First-principles data

We ran PBEsol on r2SCAN geometries on an extra In atom in amorphous Ru46W28N26 (relaxed from the largest voids, mean over sites) (remark: the same calculation in r2SCAN missed its lab check; a learned potential made the glass; other atoms move most in some hops; single hops understate the barrier to diffusion) and found that its lowest single-hop migration barrier is 2.33 eV.

When the reaction Al* + 3 F* + Hdmae(g) → AlF2(dmae)(g) + HF(g) (dmae = 2-dimethylaminoethoxide) at the added Al atom (originally bonded to 5 F) on AlF3/α-AlF3(01-12) with one AlF3 unit added (surface area of 1.92 nm² per cell) is calculated with rev-vdW-DF2//r2SCAN+rVV10 (remark: r2SCAN+rVV10 missed its lab check on which materials etch), the overall reaction energy per atom removed is 2.07 eV.